First-principles data

r2SCAN+rVV10 predicts that P42/mnm MoO2(100) on P4/nmm CaHBr(001) has a shortest distance across of 3.13 Å and an interface dipole of 0.0156 eV. r2SCAN+rVV10 gives Cmcm TaB(010) grown on P-4m2 InGaP2(112) [zincblende (110)] a shortest distance across of 2.34 Å and an interface dipole of -0.147 eV. r2SCAN+rVV10 gives P-6m2 TaN(10-11) grown on Pnma CuSbS2(001) a shortest distance across of 2.40 Å and an interface dipole of -1.05 eV. r2SCAN+rVV10 gives I4/mcm Fe2B(101) on F-43m LiZnN(110) a shortest distance across of 1.87 Å and an interface dipole of 1.19 eV. r2SCAN+rVV10 gives I4/mmm TiAl3(112) grown on P3121 GaPO4(10-10) a shortest distance across of 1.89 Å and an interface dipole of 0.257 eV. r2SCAN+rVV10 gives Pm-3m ScAl3(100) on F-43m BN(100), fit 2 a shortest distance across of 1.88 Å and an interface dipole of -2.92 eV. r2SCAN+rVV10 predicts that P6/mmm YSi2(10-10) grown on Pnma Sb2Se3(100) has a shortest distance across of 2.91 Å and an interface dipole of 0.228 eV. r2SCAN+rVV10 gives R-3m PdCoO2(0001) on P42/mnm SnO2(101) a shortest distance across of 1.98 Å and an interface dipole of -1.97 eV. r2SCAN+rVV10 predicts that P6/mmm YB2(10-11) grown on Pca21 ZrO2(100) has a shortest distance across of 1.48 Å and an interface dipole of -0.813 eV. r2SCAN+rVV10 gives Fm-3m Cu(100) grown on Pm-3m KZnF3(100) a shortest distance across of 2.29 Å and an interface dipole of 0.233 eV. r2SCAN+rVV10 gives Fm-3m LaS(100) grown on P-4m2 InGaP2(100) [zincblende (110)] a shortest distance across of 2.91 Å and an interface dipole of -2.79 eV. r2SCAN+rVV10 gives P63/mmc Pm(0001) grown on P63mc BeO(11-20) a shortest distance across of 2.39 Å and an interface dipole of 0.206 eV. r2SCAN+rVV10 gives Fm-3m BaSe(100) grown on I-4 Cu2ZnSnS4(001), lattice match 2 a shortest distance across of 2.36 Å. r2SCAN+rVV10 gives P63/mmc Ho(10-10) grown on F-43m BeTe(110) a shortest distance across of 2.70 Å and an interface dipole of -0.438 eV. r2SCAN+rVV10 predicts that Fm-3m Ag(111) on Pn-3m Cu2O(111) has a shortest distance across of 2.22 Å and an interface dipole of -0.314 eV. r2SCAN+rVV10 gives Fm-3m Pt(110) grown on I-42d AgAlS2(101) a shortest distance across of 2.25 Å and an interface dipole of -0.239 eV. r2SCAN+rVV10 gives P63mc MoN(11-20) grown on C2/c Nb2O5(100) a shortest distance across of 2.01 Å and an interface dipole of -1.24 eV. r2SCAN+rVV10 gives C2/m TaTe2(20-1) grown on P42/mnm SnO2(100) a shortest distance across of 3.01 Å and an interface dipole of -1.27 eV. r2SCAN+rVV10 gives Cmcm Y3Ge4(001) grown on P31c Si3N4(10-10) a shortest distance across of 2.15 Å and an interface dipole of -0.925 eV. r2SCAN+rVV10 predicts that P-6m2 NbN(10-10) grown on I-4 Cu2ZnSnSe4(100) has a shortest distance across of 3.22 Å and an interface dipole of 0.263 eV. r2SCAN+rVV10 gives P6/mmm TaB2(10-11) on F-43m ZnS(110) a shortest distance across of 1.91 Å and an interface dipole of -0.0631 eV. r2SCAN+rVV10 gives Fm-3m Ag(111) grown on Pnma LaBO3(101), lattice match 3 a shortest distance across of 2.42 Å and an interface dipole of 1.06 eV. r2SCAN+rVV10 predicts that Fm-3m Pd(111) grown on P-3m1 CaZn2As2(0001) has a shortest distance across of 2.42 Å and an interface dipole of 1.10 eV. r2SCAN+rVV10 predicts that P-421c Pd4Se(001) grown on Fd-3m Si(100) has a shortest distance across of 2.33 Å and an interface dipole of 0.134 eV. r2SCAN+rVV10 gives Fm-3m TiN(100) grown on F-43m ScNiSb(110), lattice match 2 a shortest distance across of 2.39 Å and an interface dipole of -1.23 eV. r2SCAN+rVV10 gives P213 RhSi(110) grown on Fm-3m SrF2(110) a shortest distance across of 1.72 Å and an interface dipole of 2.24 eV. r2SCAN+rVV10 predicts that Pbcn V2C(010) grown on C2/m ZnV2O6(001) has a shortest distance across of 1.81 Å and an interface dipole of -0.929 eV. r2SCAN+rVV10 predicts that P-6m2 WC(10-10) grown on P-62m CaAgP(10-10) has a shortest distance across of 1.87 Å and an interface dipole of 2.04 eV. r2SCAN+rVV10 predicts that Fm-3m Al(100) on P42/nmc ZrO2(100), fit 4 has a shortest distance across of 1.82 Å and an interface dipole of 1.93 eV. r2SCAN+rVV10 gives Fm-3m Pd(111) on I41/amd GdVO4(100) a shortest distance across of 2.04 Å and an interface dipole of 0.386 eV. r2SCAN+rVV10 gives Fm-3m Cs2GeF6(111) grown on 4H SiC(0001)A a shortest distance across of 2.44 Å. r2SCAN+rVV10 predicts that Fm-3m Pb(111) grown on P-3m1 Ac2O3(0001) has a shortest distance across of 2.41 Å and an interface dipole of 0.657 eV.